Simulation summary

Task: estimate the HSEsol result for BaPbTe2 (space group R-3m, no. 166).
Answer: theoretical band gap E_g 2.2 eV